formula & case & functional & remark & thermochemical reaction threshold ΔE(0 K) [eV] \\
\hline
gas-phase dipolar dissociation e⁻ + Ru(CO)$_3$(PH$_3$) → Ru(CO)$_3$⁻ + PH$_3$⁺ + e⁻ & - & PBE0-D3(BJ)//ωB97X-D3(BJ) & not checked against measurements & 9.53 \\
ion-pair production in the gas phase (e + Cu(CO)3 → CO⁺ + Cu(CO)2⁻ + e) & - & r2SCAN-D4//ωB97X-D3(BJ) & not checked against measurements & 13.89 \\
free-electron attachment to gas-phase Si(NiPr$_2$) producing the atomic silicon anion and neutral NiPr$_2$ & - & ωB97M-V//ωB97X-D3(BJ) & not checked against measurements & 2.60 \\
the gas-phase dissociative electron attachment e⁻ + SbH2(SH) → SbH2 + SH⁻ & - & PBE0-D3(BJ)//ωB97X-D3(BJ) & not checked against measurements & 0.33 \\
the gas-phase ion-pair formation e⁻ + AsH2(SiMe3) → AsH(SiMe3)⁺ (rearranged) + H⁻ + e⁻ & - & B2GP-PLYP-D3(BJ)//ωB97X-D3(BJ) & not checked against measurements & 9.94 \\
dissociative electron ionisation of an isolated VH molecule (products: V, H⁺, 2 e⁻) & - & r2SCAN-D4//ωB97X-D3(BJ) & not checked against measurements; a ground state's spin is unsure & 16.67 \\
gas-phase electron-impact dissociative ionization e + RuH$_2$Cl$_2$ → RuHCl$_2$⁺ + H + 2e & - & ωB97M-V//ωB97X-D3(BJ) & not checked against measurements & 12.14 \\
gas-phase ion-pair formation e⁻ + BMe2(NCO) → BMe(NCO)⁺ + CH3⁻ + e⁻ & - & r2SCAN-D4//ωB97X-D3(BJ) & not checked against measurements & 10.53 \\
Cl⁺ fragment ion production via e⁻ + RuCl3(NH2) → RuCl2(NH2) + Cl⁺ + 2e⁻ in the gas phase & - & B2GP-PLYP-D3(BJ)//ωB97X-D3(BJ) & not checked against measurements & 15.67 \\
the gas-phase dissociative ionization e⁻ + Mo(CO) → Mo + CO⁺ + 2 e⁻ & - & r2SCAN-D4//ωB97X-D3(BJ) & not checked against measurements & 14.48 \\
gas-phase DEA pathway of TaCl(OH) with TaCl⁻ as the ionic fragment and OH as the neutral fragment & - & r2SCAN-D4//ωB97X-D3(BJ) & not checked against measurements; includes a large, rough spin-orbit shift; a ground state's spin is unsure & 4.61 \\
gas-phase dissociative ionization e⁻ + Si(vinyl)Cl3 → Si(vinyl)Cl2⁺ + Cl + 2 e⁻ & - & PBE0-D3(BJ)//ωB97X-D3(BJ) & not checked against measurements & 11.79 \\
gas-phase dissociative ionization e⁻ + SnH3(OMe) → SnH3 + OCH3⁺ (rearranged) + 2 e⁻ & - & PBE0-D3(BJ)//ωB97X-D3(BJ) & not checked against measurements & 10.43 \\
gas-phase dissociative ionization e⁻ + Ta(NtBu)(NH2) → Ta(NtBu)⁺ + NH2 + 2 e⁻ & - & r2SCAN-D4//ωB97X-D3(BJ) & not checked against measurements; a ground state's spin is unsure & 10.80 \\
gas-phase DEA pathway of TiCl(NH$_2$) with TiCl⁻ as the ionic fragment and NH$_2$ as the neutral fragment & - & CCSD(T)//ωB97X-D3(BJ) & not checked against measurements & 2.91 \\
gas-phase dissociative ionization e⁻ + BMe2(OH) → BMe2 + OH⁺ + 2 e⁻ & - & B2GP-PLYP-D3(BJ)//ωB97X-D3(BJ) & not checked against measurements & 19.26 \\
the gas-phase dissociative electron attachment e⁻ + CuCp(NCMe) → Cu(NCMe) + Cp⁻ & NCMe: acetonitrile & r2SCAN-D4//ωB97X-D3(BJ) & not checked against measurements & 1.77 \\
gas-phase EI fragmentation IrCl2(OH) + e⁻ → [IrCl(OH)]⁺ + Cl + 2e⁻ & - & B2GP-PLYP-D3(BJ)//ωB97X-D3(BJ) & not checked against measurements; includes a large, rough spin-orbit shift; a ground state's spin is unsure & 12.16 \\
electron-attachment-induced cleavage of vapor-phase WOBr$_3$ into neutral WOBr$_2$ and the atomic bromine anion & - & CCSD(T)//ωB97X-D3(BJ) & not checked against measurements; some of this molecule's thresholds have a large triples correction; a ground state's spin is unsure & -0.14 \\
gas-phase ion-pair formation e⁻ + InMe2(hfac) → InMe(hfac)⁺ + CH3⁻ + e⁻ & hfac: hexafluoroacetylacetonato & PBE0-D3(BJ)//ωB97X-D3(BJ) & not checked against measurements & 9.47 \\
electron-attachment-induced cleavage of vapor-phase PFCl$_2$ into neutral PFCl and the atomic chlorine anion & - & PBE0-D3(BJ)//ωB97X-D3(BJ) & not checked against measurements & -0.08 \\
gas-phase dissociative ionization e⁻ + InH3(NMe3) → InH2(NMe3)⁺ + H + 2 e⁻ & - & B2GP-PLYP-D3(BJ)//ωB97X-D3(BJ) & not checked against measurements & 8.45 \\
gas-phase dissociative electron attachment e⁻ + ZnCp → Zn + Cp⁻ & - & r2SCAN-D4//ωB97X-D3(BJ) & not checked against measurements & -0.92 \\
electron-attachment-induced cleavage of vapor-phase TeH(NCO) into neutral Te(NCO) and the atomic hydrogen anion & - & ωB97M-V//ωB97X-D3(BJ) & not checked against measurements & 1.77 \\